First-principles data

low-density amorphous InGaZnO4 (5.53 g/cm³), Ga atom (bonded to 4 O; 2.54 Å from the defect) at interstitial H (charge -1; as H on metal; nearest metals Ga at 1.5 Å, Ga at 2.5 Å, Ga at 2.6 Å, Zn at 3.2 Å and Ga at 3.4 Å)
functional: LAK on r2SCAN geometries
remark: such values missed their lab check; a learned potential made the glass; usually not the lowest form at this charge; includes a lasting rearrangement of the glass; the sign means little, as η is near 1
⁷¹Ga quadrupolar coupling constant C_Q: -19.4 MHz

hydroxylated low-cristobalite SiO2(101) with 4.9 non-geminal silanols per nm², etch step (*O)3Si(CH3) + O(g) → (*O)3Si(CH2•) + OH(g) (O• taking H), 1.63 nm² cell
functional: RPBE//r2SCAN+rVV10
remark: not checked against measurements
initial-state adsorption energy E_ads (negative values indicate binding): -0.09 eV
energy change of reaction, separated reactants to products after desorption: -0.14 eV

polar orthorhombic Hf0.5Zr0.5O2 (space group 29) with cation-site Sc at 18.8% and compensating O vacancies on 4.69% of the O sublattice, stress-free, one quasi-random Hf13Zr13Sc6O61 cell
functional: r2SCAN+rVV10
remark: the polar phase is strongly distorted; a more distorted form of the stress-free polar phase is lower
O effective coordination number: 3.5
mean interatomic distance from O to its bonded neighbors: 2.135 Å

bare C54-TiSi2(001), HfCl4 adsorbed on a full inhibitor layer of acetic acid (bound by AcOH → C2H3O2* + H*; 3.2 per nm²), 1.57 nm² cell
functional: r2SCAN+rVV10
remark: not checked against measurements; the slab has a lower form
non-dissociative adsorption energy (negative if bound): -1.64 eV

silicon carbide (space group P63mc), F_i at the 90° C-core Shockley partial in the basal plane, 4H polytype, Burgers vector 1/3⟨1-100⟩, line along ⟨11-20⟩, glide plane (0001), core structure: glide set, with the single-period reconstruction, one defect per 12.3 Å of line
functional: HSE06 on r2SCAN geometries
remark: the same calculation in r2SCAN missed its lab check in Si; the clean core has a lower form, which was corrected for; the core shifts or is rebuilt, so it depends on the defects' spacing
defect–dislocation binding energy at EF = EV + 0.51 eV, positive for attraction: 5.53 eV
defect–dislocation binding energy at EF = EV + 2.61 eV, positive for attraction: 1.59 eV

host Al-O bond close to the interface of an amorphous ZrO2 film on amorphous Al2O3, 1.0 Å into the amorphous Al2O3 from interface 1, total charge 0, reaction: among the atoms of Al-O + HF, a step that breaks Zr-F, Zr-F, O-Al, O-H and Al-O and forms O-H, Al-F and Al-F
functional: r2SCAN+rVV10 + transition-state theory with a kT/h prefactor
remark: one path at one site in one model; a more direct path may be much lower; an end point may not be fully relaxed; not checked against measurements
log10 of the forward rate constant (s⁻¹) from the ZPE-corrected barrier at 125 °C: -5.5
log10 of the forward rate constant (s⁻¹) from the ZPE-corrected barrier at 400 °C: 2.2
log10(k_reverse [s⁻¹]) at 125 °C, incl. ZPE: -7.3
log10(k_reverse [s⁻¹]) at 400 °C, incl. ZPE: 1.2

an O vacancy in amorphous In-Ga-Zn oxide (In:Ga:Zn = 3:1:2)
functional: HSE06 (relaxed in HSE06)
remark: a learned potential made the glass; not checked against measurements
σEm,LR over samples, from the deepest site, q = +2: 0.19 eV

BHN(C(CH3)(NCH3))(CH3) adsorbate on the Ru(10-15) slab
functional: rev-vdW-DF2
remark: this method missed its lab check; a bond is so stretched that an adsorbate may be little more than its pieces
energy of formation from BH3(g), NH3(g), CH4(g) and H2(g): -0.17 eV

gas-phase reaction Si(NEt2)4 → SiH(NEt2)3 + EtN=CHMe
functional: r2SCAN-D4//PBE0-D3(BJ)
remark: not checked against measurements
ΔH‡_298K for a single step: 307.2 kJ mol⁻¹

SiClI_ad → SiI_ad + Cl_ad on PtSi (011) (Si-terminated, axes b < a < c)
functional: r2SCAN+rVV10//rev-vdW-DF2
remark: not checked against measurements
reaction energy E_rxn, non-interacting separate adsorbates: -0.64 eV

dissociative attachment process e + GaFI2 → I + GaFI⁻ in the gas phase
functional: CCSD(T)//ωB97X-D3(BJ)
remark: not checked against measurements
thermochemical reaction threshold ΔE(0 K): -0.26 eV

the reaction MoI4(g) + 4 SiH(CH3)3(g) → Mo(s) + 4 SiI(CH3)3(g) + 2 H2(g)
functional: r2SCAN+rVV10//rev-vdW-DF2
remark: this method missed its lab check, putting depositions too far uphill
ZPE-uncorrected reaction energy (electronic energies only): -2.42 eV
ΔrG at 200 °C, pi = 1 bar for every gas: -2.76 eV
ΔrG at 300 °C, pi = 1 bar for every gas: -2.82 eV
ΔrG at 400 °C, pi = 1 bar for every gas: -2.89 eV

rutile SnO2 (space group P42/mnm), Al on Sn's site next to a vacancy of O, charge +2, spin 1/2, about Cs symmetry, nucleus: Sn with 6 O at 2.04 to 2.08 Å, 4.63 Å from the atom with the most spin
functional: DD-PBE0 on HSE06 geometries
remark: the isotropic part lacks core polarization
isotropic component of the tin-119 hyperfine tensor: 12.7 MHz
¹¹⁹Sn dipolar hyperfine coupling T (A∥ = a_iso + 2T): 0.32 MHz

gaseous PH2(SH)
functional: PBE0-D3(BJ)
total dipole moment: 0.50 D
highest occupied molecular orbital eigenvalue, ε_HOMO: -7.50 eV
computed HOMO–LUMO gap: 6.80 eV
ZPVE: 71.0 kJ mol⁻¹
S°_298: 267 J/(mol K)
ω of the strongest IR band (harmonic): 2401 cm^-1

Ge-substituted Pca2₁ Hf0.5Zr0.5O2, 6.25% of cation sites, (001) film at +1% biaxial strain, one quasi-random Hf15Zr15Ge2O64 cell
functional: r2SCAN+rVV10
average Born effective charge of Ge: 4.43 e
average Born effective charge of Hf: 5.24 e
average Born effective charge of Zr: 5.31 e
average Born effective charge of O: -2.61 e

Si(001)-2×1 with adsorbed Cl on all spectator sites, band of the Si-Cl stretch of Cl bonded to Si (one mode per cell) at the reacting site after the step AsCl3(g) → AsCl2* + Cl* (at the two atoms of one dimer (bare Si and bare Si)), 2.4 nm² cell
functional: PBEsol
remark: the product may have lower forms
wave number (harmonic): 538 cm^-1

a free-standing (111) film of 5 cation layers cut from cubic P-43m HfO2, at -3% biaxial strain, bare, held to its symmetry
functional: r2SCAN+rVV10
remark: not checked against measurements; keeps its phase only while its symmetry is held; the k-mesh can miss a band edge
ionisation energy of the positively polarised face: 6.92 eV
ionisation energy I of the surface with negative bound charge: 7.51 eV
electron affinity (EA) on the face with positive polarisation charge: 2.37 eV
EA (negative polar face): 2.95 eV
computed E_gap (counting any surface states): 4.56 eV

β-Si3N4(0001) with 6.0 NH2 and 6.0 NH per nm², C atom (in C4H8O; bonded to 2 H and 2 C; one of 2 alike) of reacted butanal (turned into C4H10NO (with NH2 from the slab, on Si)), coverage 0.67 per nm²
functional: HSE06 ΔSCF on r2SCAN+rVV10 geometries
remark: not checked against measurements; other products may be lower
core-level C 1s binding-energy shift (relative to C bonded to 2 H and 2 C in gaseous butanal, 1.52 and 1.52 Å from its heavy neighbours): -1.58 eV

monoclinic gallium(III) oxide, O-site C (C_O), charge 0, on the O site with 3 Ga at 1.84 to 1.94 Å
functional: r2SCAN
QTAIM charge of a single O atom 1.6 Å away from the defect centre: -1.15 e
mean QTAIM charge q(Ga) of 2 atoms 1.9 Å from the centre of the defect: 1.70 e
QTAIM charge of a single Ga atom 2.0 Å away from the defect centre: 1.81 e
mean QTAIM charge q(O) of 2 atoms 2.8 Å from the centre of the defect: -1.30 e
mean QTAIM charge q(O) of 2 atoms 2.9 Å from the centre of the defect: -1.31 e
mean QTAIM charge q(Ga) of 2 atoms 2.9 Å from the centre of the defect: 1.89 e

CH3Cl on Ni(111)
functional: r2SCAN+rVV10//rev-vdW-DF2
remark: the same calculation in rev-vdW-DF2 missed its lab check
adsorbate binding energy (negative = attractive): -0.59 eV
formation energy E_f with respect to gaseous CH4, HCl and H2: 0.35 eV

vanadium disilicide (space group P6222), off-center substitutional H at the Si site
functional: r2SCAN
remark: another form has nearly the same energy
ΔV_rel, 243-site supercell: -1.3 Å3
distance from the point-defect atom to the closest vanadium atom: 1.71 Å
off-centre displacement of the H defect atom from its site: 0.98 Å
Bader net charge of the hydrogen atom forming the defect: -0.50 e

amorphous GaZnO_x (Ga/Zn = 1/5), Zn atom (neighbours O at 1.90, 1.98 and 2.00 Å; nearest metal Ga at 2.68 Å; 1.94 Å from the defect) at an O vacancy (charge +1; the missing O was bonded to 1 Ga and 3 Zn; nearest metals Ga at 1.5 Å, Zn at 1.9 Å, Zn at 2.2 Å, Zn at 2.3 Å and Zn at 3.4 Å)
functional: LAK on r2SCAN geometries
remark: not checked against measurements; a learned potential made the glass; the isotropic part lacks core polarization; this form is never the stable one in HSE06
isotropic ⁶⁷Zn hyperfine coupling constant: 140 MHz
smallest-magnitude ⁶⁷Zn A-tensor principal component: 127 MHz
⁶⁷Zn hyperfine coupling Ayy (intermediate-magnitude principal value): 131 MHz
largest-magnitude principal value of the ⁶⁷Zn hyperfine tensor: 162 MHz

hydroxylated monoclinic ZrO2(-111) facet bearing 4.5 bridging OH groups per square nanometer, MoO2Cl2 adsorbed on a full inhibitor layer of (dimethylamino)trimethylsilane (bound by SiMe3(NMe2) + H* → SiC3H9* + C2H7N; 3.0 per nm²), less one molecule per cell,, 1.33 nm² cell
functional: transition-state theory on rev-vdW-DF2//r2SCAN+rVV10
remark: not checked against measurements; with estimated vibrations
activation energy of non-dissociative desorption at 400 °C (Arrhenius): 1.60 eV
250 °C rate constant for desorption as the intact molecule, as log10(k/s⁻¹): 3.2
400 °C rate constant for desorption as the intact molecule, as log10(k/s⁻¹): 6.7
550 °C rate constant for desorption as the intact molecule, as log10(k/s⁻¹): 8.9

a free-standing (111) film of 5 cation layers cut from monoclinic (P21/c) Hf0.5Zr0.5O2, Hf and Zr in alternate planes, with 4 HF taken up on each face per 49 Å² cell
functional: one-shot HSE06 on r2SCAN+rVV10 orbitals and geometries
remark: not checked against measurements; sensitive to the arrangement of H; the k-mesh can miss a band edge
E_vac − E_CBM(bulk) at the surface with the higher vacuum level: 2.85 eV
electron affinity χ of the lower-E_vac face, referenced to the bulk conduction band minimum: 2.79 eV